Calculated properties

HI on Cl-precovered Ru(0001) (5.9 Cl/nm²), cell cross-section 1.02 nm^2
functional: rev-vdW-DF2
remark: this method missed its lab check on clean surfaces
E_ad (negative = bound): -0.86 eV

gas-phase reaction of Pt(CH2CHCH2)2 with CH4 giving the oxidative-addition product PtH(CH2CHCH2)2(CH3)
functional: PW6B95-D3(BJ)//ωB97X-D3(BJ)
remark: the same calculation in ωB97M-V missed its lab check on transition metals' reaction enthalpies; a species has a lower, rearranged form
heat of reaction ΔH at 298 K: 125.6 kJ/mol

a single Mn adatom on Fe(100)
functional: r2SCAN+rVV10
remark: this method missed its lab check on barriers; functionals disagree on its spin
hopping diffusion barrier E_hop along the lowest-barrier direction: 0.407 eV
E_exch, barrier for swapping with a top-layer atom: 0.840 eV

amorphous In-Zn oxide (In:Zn = 1:1), O atom (bonded to 3 In; 3.69 Å from the defect) at interstitial H (charge -1; as H on metal; nearest metals In at 1.8 Å, In at 2.7 Å, Zn at 2.9 Å, In at 2.9 Å and Zn at 3.5 Å)
functional: r2SCAN meta-GGA
remark: such values missed their lab check; a learned potential made the glass; the structure isn't a minimum in HSE06; usually not the lowest form at this charge
¹⁷O quadrupolar coupling constant C_Q: 5.72 MHz
electric-field-gradient (EFG) asymmetry η: 0.36

layered hexagonal (held flat) GaN with Be on 4.17% of the cation sites and Zr on 4.17% of the cation sites, stress-free, one quasi-random Ga44Be2Zr2N48 cell
functional: DFT (PBEsol)
remark: not checked against measurements
a: 3.304 angstrom
unit-cell dimension along the c axis: 4.743 angstrom

Si2N2O (disilicon dinitride oxide) (Cmc21), Sc_Si, minimum-energy configuration at every charge state
functional: r2SCAN meta-GGA
remark: the supercell may bias an open shell's anisotropy; not checked against measurements
minimum principal component of the elastic dipole tensor for q = 0 (positive = expansive): 4.3 eV
P_2 (q = 0), elastic dipole tensor eigenvalue with P_1 ≤ P_2 ≤ P_3 (positive for expansion): 13.8 eV
P_1 in the 0 charge state (elastic dipole principal values ordered P_1 ≥ P_2 ≥ P_3, positive for dilatation of the crystal): 17.0 eV

Zn4SeS3 (P-43m), W_i, ordered alloy, elemental reference states for all atomic chemical potentials
functional: HSE06 hybrid DFT
remark: a lower state may be missing; a hybrid suits this metal reservoir poorly; not checked against measurements
defect formation energy with E_F halfway between the VBM and CBM: 5.32 eV
q minimizing the formation energy E_f(q) at E_F = E_g/2 above the VBM: 2 e
defect formation energy ΔH_D,q (q = +3, E_F = E_V): 1.28 eV
defect formation energy ΔH_D,q (q = +2, E_F = E_V): 2.28 eV
defect formation energy ΔH_D,q (q = +1, E_F = E_V): 4.08 eV
defect formation energy ΔH_D,q (q = 0, E_F = E_V): 6.80 eV

surface step Ru(CH3CH(CH2)CH3)Cl3* → Ru(CH3C(CH2)CH3)Cl3* + H* on the Al/Ru-terminated RuAl(110) slab
functional: r2SCAN+rVV10//rev-vdW-DF2
remark: this method puts whole depositions too far uphill; the slab's lower magnetic state isn't used
ΔE_r (each adsorbed species calculated separately): -0.28 eV

O vacancy near the monoclinic-ZrO2(001)/amorphous-SiO2 interface, site 5.9 Å inside monoclinic ZrO2, counted from interface 2, coordinated to 3 Zr
functional: HSE06 hybrid DFT
remark: one site in one model; this method missed its lab check
trap energy E_T − E_V for the +1/0 transition, with respect to the a-SiO2 valence band: 4.77 eV
depth of the (+1/0) defect level below the conduction band edge of amorphous SiO2: 2.70 eV
(0/-1) charge transition level above the VBM of monoclinic ZrO2: 5.06 eV
thermodynamic transition level (0/-1) below the monoclinic ZrO2 CBM: 0.15 eV
trap energy E_T − E_V for the 0/-1 transition, with respect to the a-SiO2 valence band: 5.66 eV
depth of the (0/-1) defect level below the conduction band edge of amorphous SiO2: 1.81 eV

amorphous Al2O3 with 7.2 OH per nm², surface Al atom (bonded to 5 O, and to N of the adsorbate; 1.8 Å below the adsorbate-free surface's top heavy atom) beside intact adsorbed W(NtBu)2(NMe2)2, coverage 0.45 per nm²
functional: r2SCAN+rVV10
remark: one small patch, and a learned potential made the glass; the surface is metastable, as it has a lower form; at best metastable, as a reacted form is lower
shortest Al-O bond distance: 1.83 angstrom
largest bonded Al–O distance: 2.22 angstrom
substrate–adsorbate bond distance d(Al–N): 1.98 angstrom

amorphous In-Ga-Zn oxide (In:Ga:Zn = 4:2:3), O atom (of a hydroxyl; neighbours Ga at 1.89 Å (which has 5 O), Zn at 1.93 Å (4 O); H at 0.995 Å; 0.99 Å from the defect) at interstitial H (charge +1; as a hydroxyl; nearest metals Ga at 2.3 Å, Zn at 2.4 Å, Ga at 2.8 Å, In at 3.1 Å and Zn at 3.2 Å), 1 eV broadening, energy scale calibrated to ZnO's measured peak
functional: r2SCAN with half a core hole
remark: not checked against measurements; a learned potential made the glass
σ_peak of the O K-edge absorption (single peak): 1.59 Mb

FE Hf0.5Zr0.5O2(001) (Pca2_1) between Si-terminated CoSi2(001) plates with no voltage across them, 8 cation planes thick, ordered alloy, fluorite-type CoSi2 strained to fit the film, abrupt single-domain model, polarization counted from cubic fluorite, with 1/2 N added for each outermost cation at its top interface, polarized toward the top interface
functional: RPBE on r2SCAN+rVV10 geometries
remark: not checked against measurements; the electrode is strained by up to 5.1%
out-of-plane electric field E_z inside the film (negative if antiparallel to P): -2.4 MV/cm

hydroxylated (001) face of monoclinic-phase HfO2 with bridge-bonded OH at an areal density of 7.6 nm⁻², band of the bend of OH bonded to two Hf (mixed with the antisymmetric Hf-O stretch of OH bonded to two Hf; the 5th highest in wavenumber of 5 such; one mode per cell) at the reacting site before the step O-H* + HfCl4 → O-HfCl3* + HCl, supercell cross-section 1.1 nm²
functional: r2SCAN+rVV10
remark: such values missed their lab check in r2SCAN+rVV10; less sure, as it couples to atoms that were held
wave number (harmonic): 437 1/cm

amorphous Ga-Zn oxide (Ga:Zn = 1:1), O atom (bonded to 2 Ga and 1 Zn; 3.65 Å from the defect) at interstitial H (charge -1; as H on metal; nearest metals Ga at 1.5 Å, Zn at 2.1 Å, Ga at 2.7 Å, Zn at 2.9 Å and Ga at 3.1 Å)
functional: r2SCAN meta-GGA
remark: such values missed their lab check; a learned potential made the glass; usually not the lowest form at this charge
¹⁷O quadrupolar coupling constant C_Q: 5.27 MHz
electric-field-gradient (EFG) asymmetry η: 0.13

amorphous oxide of In and Ga in the atomic ratio 1:5, Ga atom (neighbours O at 1.86, 1.91, 2.06 and 2.12 Å; H at 1.58 Å; nearest metal Ga at 3.17 Å; 1.58 Å from the defect) at an O vacancy holding one H (charge -1; as H on metal; the missing O was bonded to 3 Ga; nearest metals Ga at 1.6 Å, Ga at 1.8 Å, Ga at 2.5 Å, Ga at 3.4 Å and Ga at 3.6 Å)
functional: r2SCAN ΔSCF
remark: not checked against measurements; a learned potential made the glass; metals trap two of the electrons, and in HSE06 such forms are almost never as stable as charge +1; without the cell's charged background, about 0.2 eV higher per unit of positive charge
E_B(Ga 2p) − ⟨E_B(Ga 2p, defect-free film)⟩: 0.08 eV

CoTi (Pm-3m), neutral Ti vacancy, reconstructed, with one Co atom moved from its own site to a site of Ti, removed Ti referred to the pure element
functional: r2SCAN meta-GGA
remark: not checked against measurements; run without spin, though r2SCAN and PBEsol would make the crystal ferromagnetic; the whole cell distorts around the lone vacancy, so it may depend much on the cell's size
formation energy E_f: 1.05 eV